DFT results

Within Boltzmann equation in PET-OMat, on a structure that the potential relaxed and DFT didn't, Ba2FeSbO6 [Fm-3m] (temperature: 300, grain: 50) is found to have an average lattice thermal conductivity at 300 K for a grain size of 50 nm (BTE, machine-learning potential) of 3.55 W/m·K.